DFT (PBEsol) gives a v(H)⁰ center in Sr₂AlO₃H [I4mm] (35 atoms/cell) a calculated widest gap in the density of states around E_F of 1.794 eV and a calculated E_LUMO − E_HOMO of 0.907 eV. SG4 predicts that the (010) facet of Sc₆ZnAl₅ [Cmmm] (d_slab = 7.1 Å) has a workfunction of 4.01 eV. PBEsol+DMFT gives the (110) surface of HfFePtAl [F-43m] (6.6 Å film) a calculated energy band gap of 0.00 eV. DFT (PBEsol) gives a vanadium-for-Ge substitution (site 2 of 2) in α-germanium nitride (sublattice concentration 1/12) an energy of substitution of -0.72 eV. hybrid DFT (HSE06) gives a v(Zr)⁰ center (site 3 of 3) in Zr₅C₄N [Immm] (30 atoms/cell) a density of electronic states g(E) within roughly 0.4 eV on either side of the Fermi level of 0.172 states/eV per atom. DFT (LDA) gives the (010) facet of TaW₃ [Immm] (d_slab = 9.0 Å) a workfunction of 4.61 eV. r2SCAN+D4 predicts that a Br(Te) center (site 3 of 3) in ordered Mg₀.₅Zn₀.₅S₀.₆₂₅Te₀.₃₇₅ [P3m1] (sublattice concentration 1/9) has an energy of substitution of 0.16 eV. GAM gives V5B2Ge [Fmmm] a density of electronic states g(E) within roughly 0.4 eV on either side of the Fermi level of 0.457 states/eV per atom. DFT (r2SCAN) gives the (100) facet of Pb₃SeTe₂ [Pmmn] (d_slab = 4.5 Å) an average distance from each atom to its closest neighbor of 2.928 angstrom, a z_max − z_min of the slab's atomic positions of 2.404 angstrom and a shortest interatomic distance d_min of 2.807 angstrom. DFT (r2SCAN) gives a vanadium-for-Ti substitution in Ti₄N₅ [I4/m] (sublattice concentration 1/16) a cell parameter a of 6.653 angstrom, a c of 4.125 angstrom, an average nearest-neighbor distance at the 6-coordinate dopant site of 2.074 angstrom and a relative change in mean atomic volume of -0.322 %. DFT (PBEsol) predicts that the (101) facet of TaMo₃ [P4/nmm] (d_slab = 9.2 Å) has a workfunction of 3.91 eV. hybrid DFT (HSE06) predicts that Sn substituting for Si (site 6 of 6) in Si2CGe [Pmm2] (1 in 24) (remark: doubtful: it includes the strain energy of another functional's geometry) has an energy of substitution of 1.45 eV.